Bi2FeAlO6 (space group R3) / PBEsol (remark: not the ground state; doubtful: two programs disagree under PBEsol) / conduction-band effective mass: 5.31 m_0
Ba3MgNb2O9 (space group P-3m1, no. 164) / PBEsol / conduction-band effective mass: 0.72 m_0
SiGe (space group R-3m, no. 166), (11-20) biaxial strain, ε = -0.5% / Tersoff (force field) / total energy per atom referenced to zero strain: 0.643 meV per atom / average in-plane stress (σxx + σyy)/2 (tensile > 0): -0.966 GPa
MgGeO3 (space group P4mm, no. 99), under 0.5 GPa / revPBE+D3(BJ) / conduction-band effective mass: 0.25 m_0
Pb3Cd2Se5 (space group C2/m, no. 12), (001) biaxial strain, ε = +2% / r2SCAN / V/N: 28 Å^3/atom
dhcp Al, under 6 GPa / PET-OMAD-S (machine-learned potential) / minimum optical phonon frequency ω_min at the Γ point (imaginary modes negative): 111.0 1/cm
Li4CaHgSn2 (space group R-3m, no. 166) / MACE-MPA-0 (machine-learned potential) / stiffness matrix element C44: 12.71 GPa / isotropic Poisson ratio (VRH): 0.229 / longitudinal sound speed in the polycrystalline material: 3.228 km s⁻¹ / isotropic aggregate VS: 1.915 km s⁻¹ / elastic-constant Debye temperature TD: 228.9 K
Fe4Co (space group Fmmm, no. 69) / PBEsol / V/N: 11 Å^3/atom
half-Heusler YPtBi / optB88-vdW (remark: without LO-TO splitting) / highest-frequency Γ mode without LO–TO splitting: 156 1/cm
LuScAl2O6 (space group P2_1/c, no. 14) / SevenNet-0+D3(BJ) (machine-learned potential) (remark: without LO-TO splitting) / highest-frequency Γ mode without LO–TO splitting: 803 1/cm
Zr2CN (space group C2/m, no. 12) / r2SCAN / V/N: 13 Å^3/atom
WTiO4 (space group Cmmm, no. 65), under 6 GPa / PET-OMAD-S (machine-learned potential) / V/N: 10 Å^3/atom
TlSbO3 (space group R-3, no. 148) / r2SCAN / hole effective mass mh* harmonically averaged over directions: 0.822 m_0
fcc Fe (space group Fm-3m, no. 225) / PBE (remark: not the ground state; doubtful) / E − E_hcp: 58.61 meV per atom
CuAu-ordered GaAlN2, (001) biaxial strain, ε = +1% / PBE / total energy per atom referenced to zero strain: 1.724 meV per atom / average in-plane stress (σxx + σyy)/2 (tensile > 0): 2.520 GPa
Sb2Se3, nanosheet, strained +1% along both in-plane axes / PBEsol / electron affinity (EA): 4.5 eV
Sn4Si4C5Ge3 (space group P3m1, no. 156), (10-10) biaxial strain, ε = +1.5% / rev-vdW-DF2 / V/N: 18 Å^3/atom
Cs2PbSnBr6 (space group P4/mmm, no. 123), (110) biaxial strain, ε = +2.4% / PBE+D3 / calculated energy band gap: 1.2 eV
zinc-blende AlP / HSE06@PBE / calculated Eg^dir: 4.165 eV; vs lab value: smallest direct gap 3.62 eV (zincblende, 298 K)
CuBiSCl2 (space group Cmcm, no. 63), under uniaxial strain of +2% in the [100] direction, other dimensions fixed / PBE+D3(BJ) / nearest-neighbor distance averaged over all atoms: 2.556 Å / shortest bond length from Bi to its first coordination sphere: 2.717 Å / distance from Bi to its farthest first-shell neighbor: 3.156 Å
CsLaS2 (space group R-3m), +2% biaxial strain in the (0001) plane / PET-OMAD-S (machine-learned potential) / minimum optical phonon frequency ω_min at the Γ point (imaginary modes negative): 54.34 1/cm
HfGe3O8 (space group Cmmm) / r2SCAN / density ρ: 7.168 g/cm^3 / nearest-neighbor distance averaged over all atoms: 1.911 Å / a: 6.328 Å / cell length b: 6.452 Å / lattice parameter c: 5.950 Å / average distance from the Ge site to its 6 nearest neighbors: 1.912 Å
W4Mo3 (space group Fmmm), +0.5% biaxial strain in the (001) plane / LAK / V/N: 17 Å^3/atom
ZrNb2MoN4 (space group P3m1, no. 156) / PET-OMat-S (machine-learned potential) / E_form: -0.9 eV/atom